the aqueous cleavage of the Ge-H bond of GeH3-H by HF2⁻ with NH4⁺ (with 3 extra waters treated explicitly, 1 mol L⁻¹ preassembled etchant, direct pathway involving no adduct) was studied in ωB97M-V/SMD//B3LYP-D4 (remark: this method missed its lab check; ωB97M-V's barriers for Ge and SiGe are far above those from measured etch rates), where its gas-phase electronic part of the Gibbs energy barrier at 25 °C equals 77.9 kJ/mol, its continuum solvation part of the Gibbs energy barrier at 25 °C equals 9.3 kJ/mol, its zero-point part of the Gibbs energy barrier at 25 °C equals 0.1 kJ/mol, its thermal enthalpy part of the Gibbs energy barrier at 25 °C equals 0.6 kJ/mol and its entropic (-TΔS) part of the Gibbs energy barrier at 25 °C equals 39.6 kJ/mol.